First-principles data

When interstitial He in Hf2Ta4Rh5Ir2Sb7 (P1) is calculated with DFT (r2SCAN) (remark: in a cell of 20 atoms), the relaxation volume Ω$_{rel}$ of an interstitial helium atom is 2.2 Å³.